First-principles data

formula  system  functional  remark  mean formation energy per adsorbate at 4.4 per nm², against Ti(s), CH4(g) and H2(g) [eV]
adlayer of TiCp on Si-terminated C54-TiSi2(111)  1.82 nm² cell  RPBE//rev-vdW-DF2  not checked against measurements; a forced packing, past saturation  5.84